Calculated properties

According to r2SCAN meta-GGA, PbCdTeO$_{6}$ [C2] has a density ρ of 7.56 g/cc, a formation energy with respect to competing phases of -2 meV per atom and an E$_{coh}$ per atom of 3.71 eV/atom.
At the r²SCAN+rVV10 level, In2GeTe [P-4m2] shows a shear modulus G of 21 GPa and an elastic modulus (E) of 55 GPa.
According to r2SCAN meta-GGA, Si$_{33}$C$_{31}$ [P$\bar{4}$3m] has a formation energy of -0.23 eV/atom.
At the r²SCAN+U level, CuMg$_{8}$Mn$_{7}$O$_{24}$ [P$\bar{1}$] (remark: the magnetic order is undecided) shows a maximum local magnetic moment of 2.63 Bohr magnetons, a net magnetization of 0.60 T and a ferromagnetic stabilization energy relative to the lowest competing magnetic order of -5 meV per magnetic atom.